Simulation summary

| crystal | symmetry | case | functional | remark | formation enthalpy [eV] |
|---|---|---|---|---|---|
| SnTlCl3 | R-3 | neutral V_Tl, 30-atom supercell, referenced to the pure elements | LDA | doubtful: it includes the strain energy of another functional's geometry | 2.29 |
| Ga2In4P3As3 | Pm | neutral Ga_In (site 1 of 4), 24-atom supercell, referenced to the pure elements | BLYP | doubtful: it includes the strain energy of another functional's geometry | -0.64 |
| BiZnAg | C2/m | neutral Zn_Bi, 24-atom supercell, referenced to the pure elements | PET-MAD-S 1.6 (machine-learned potential) | - | 0.29 |
| Ga2In4As3Sb3 | P1 | neutral V_In (site 3 of 4), 36-atom supercell, referenced to the pure elements | SCAN+rVV10 | doubtful: it includes the strain energy of another functional's geometry | 3.09 |
| Sc6As3PS2 | C2/m | neutral S_As (site 1 of 2), 36-atom supercell, referenced to the pure elements | HSE06 | doubtful: it includes the strain energy of another functional's geometry | -0.88 |
| Ni2RhTa | Amm2 | neutral C_i, 32-atom supercell, referenced to the pure elements | HSE06 | doubtful: it includes the strain energy of another functional's geometry | 1.50 |
| Al3CuZr3Si2 | P31m | neutral Zr_Cu, 54-atom supercell, referenced to the pure elements | PBEsol | - | 3.28 |
| Pt2YCa | P4/mmm | neutral Pt_Ca, 32-atom supercell, referenced to the pure elements | PET-MAD-S 1.6 (machine-learned potential) | - | 1.57 |
| AlIrMo4Nb2 | Pm | neutral V_Nb (site 1 of 2), 32-atom supercell, referenced to the pure elements | r2SCAN | - | 3.15 |
| InPd5Sc6 | C2/m | neutral V_Sc (next to 1 In, 7 Pd and 6 Sc), 24-atom supercell, referenced to the pure elements | HSE06 | doubtful: it includes the strain energy of another functional's geometry | 1.74 |
| NbTa2Hf3N6 | P3m1 | neutral V_Nb, 48-atom supercell, referenced to the pure elements | r2SCAN | - | 2.98 |
| AuRh4La2As3 | P-4m2 | neutral La_Rh (site 2 of 3), 30-atom supercell, referenced to the pure elements | HSE06 | doubtful: it includes the strain energy of another functional's geometry | 1.03 |
| Sr2LaInTe4 | P2/m | neutral Sr vacancy (site 2 of 2), 32-atom cell, from the pure elements | r2SCAN | - | 4.10 |
| Cu4YP2 | P42/mnm | neutral Cu_Y, 28-atom supercell, referenced to the pure elements | r2SCAN+SOC | doubtful: it includes the strain energy of another functional's geometry | 4.16 |
| SnNi7 | Fm-3m | neutral N_i, 32-atom simulation cell, Sn-rich chemical potentials | SevenNet-0 (machine-learned potential) | - | 0.11 |
| Pt2Sn3S10 | P-3m1 | neutral Sn_i, 45-atom supercell, referenced to the pure elements | LDA | doubtful: it includes the strain energy of another functional's geometry | 0.10 |
| Ga6Al2As3Sb5 | Pm | neutral Sb-on-Al antisite (next to 3 As and 1 Sb), 32-atom cell, from the pure elements | PBEsol | - | 1.95 |
| TaTe2H | R3m | neutral H vacancy, 28-atom cell, from the pure elements | PET-OMat-S+D3(BJ) (machine-learned potential) | - | 0.55 |
| Sr3SSe2 | P-3m1 | neutral S vacancy, 24-atom cell, from the pure elements | PET-OMAD-S+D3(BJ) (machine-learned potential) | - | 5.33 |
| Ca4ZnSn2 | R-3m | neutral H interstitial, 28-atom cell, from the pure elements | PET-OMAD-S (machine-learned potential) | - | 0.15 |
| PbCs2Cl2At2 | I4/mmm | neutral Cl_At, 35-atom supercell, referenced to the pure elements | r2SCAN | - | -0.63 |
| Ga3In3As4Sb2 | Pm | neutral V_In (site 3 of 3), 24-atom supercell, referenced to the pure elements | r2SCAN | doubtful | 2.44 |
| SnZr3Te8 | P63mc | neutral Sn_i, 24-atom supercell, referenced to the pure elements | PBEsol | - | -0.72 |
| Zn3Zr2 | P4/mbm | neutral V_Zn (4-fold site), 30-atom simulation cell, Zr-rich chemical potentials | r2SCAN+SOC | doubtful: it includes the strain energy of another functional's geometry | 1.89 |